Calculated properties

1. MgMoN2 in P6_3/mmc: r²SCAN, of the electrons alone, at long wavelengths birefringence 1.189, refractive index (RI) 3.342
2. RbSmSe4 in P4/nbm, (001) surface: r²SCAN+rVV10 surface energy γ 0.44 J m⁻²
3. NbCrSi in P-62m: DFT (PBEsol) average volume per atom 13.7 Å3/atom
4. Hf2ZrN4 in Cmcm, temperature: 300: Boltzmann equation in the hybrid HSE06 average lattice thermal conductivity at 300 K from the Boltzmann transport equation (HSE06) 12.25 W m-1 K-1, lowest directional lattice thermal conductivity at 300 K from the Boltzmann transport equation with HSE06 8.09 W m-1 K-1, ratio of κL along the most conductive direction to that along the least conductive at 300 K (Boltzmann transport, HSE06) 2.36, HSE06-BTE average phonon linewidth normalized by frequency at 300 K 1.71 %, ratio of coherences' conductivity κC to total lattice thermal conductivity at 300 K (Boltzmann equation, HSE06) 4.00 %
5. LaBiO2I2 in P4mm: r²SCAN+D4 D_calc 6.79 g/cc, E_hull (compound itself excluded from the hull) 21 meV/atom
6. SmCo2B2 in I4/mmm: r²SCAN+rVV10, from the optical spectrum plasma frequency of the conduction electrons 4.23 eV
7. LiY2Sn6 in Cmmm: derived from Eliashberg theory (on r²SCAN's linear response, with PBEsol's spin-orbit correction) thermodynamic critical field μ₀H_c(T = 0 K) 0 mT
8. BaAu2SnS4 in C2221: r²SCAN+rVV10 (remark: without LO-TO splitting) highest phonon wavenumber at q = 0 (without LO–TO splitting) 352 cm-1
9. LaMg2ZnP3 in P6_3/mmc: hybrid DFT (HSE06) computed minimum direct band gap 2.01 eV
10. RuZn in P-6m2: DFT (r2SCAN) computed E_gap 0.00 eV
11. Cs2SiS3 in C2/m: DFT (r2SCAN) net magnetization 0.00 μB per atom
12. La2Al7(31-1) surface in C2/m: DFT (r2SCAN) surface energy γ 1.00 J m⁻²
13. Cd3BeTe4 in I-42m, temperature: 300, bands: hse06, carriers: electrons, doping: 19: strained cells' stresses (r²SCAN+rVV10) longitudinal elastic constant cl (input to AMSET) 71 GPa
14. CdP2 in P63/mmc, no spin: optB86b-vdW D_calc 4.50 g/cc, density of states at the Fermi energy 0.111 per eV per atom [measured: CdP2 (tetragonal): density 4.19 g/cm³]
15. ScGaO3 in P63cm: PBE0 average volume per atom 10.8 Å3/atom
16. Sc7Ge2Te2 in Imm2: r²SCAN+rVV10, with independent particles film extinction coefficient at 365 nm 1.87, film refractive index at 365 nm 2.39
17. MgPdAl in Imma: r²SCAN+rVV10 D_calc 5.32 g/cc, E_hull (compound itself excluded from the hull) 18 meV/atom, atomization energy per atom 3.97 eV/atom, density of states at the Fermi energy 0.28 per eV per atom
18. Sn2Se3 in P-3m1: r²SCAN+rVV10 average volume per atom 26.1 Å3/atom
19. Bi3V16O32 in P1: r²SCAN+U ΔHf -2.35 eV/atom
20. Cu2MgIn2S5 in Cm: DD-RSH-CAM with spin-orbit coupling computed minimum direct energy gap less the fundamental gap with the dielectric-dependent range-separated hybrid DD-RSH-CAM 0.00 eV
21. Mg2TiO2(BO3) in Pbam: DFT (r2SCAN) D_calc 3.56 g/cc, E_hull (compound itself excluded from the hull) 26 meV/atom, atomization energy per atom 6.14 eV/atom
22. HfSeI in Pmmn: r²SCAN, for the best-conducting or the mean polarisation energy ħω_pl of the lowest plasma resonance (highest-conductivity or mean polarisation) 1.97 eV
23. In2Ga4O9 in P-3c1: perturbation theory (r²SCAN) ε∞ used in AMSET 4.2
24. ZrTi2N in Cmmm, (100) surface: DFT (r2SCAN) surface energy γ 1.97 J m⁻²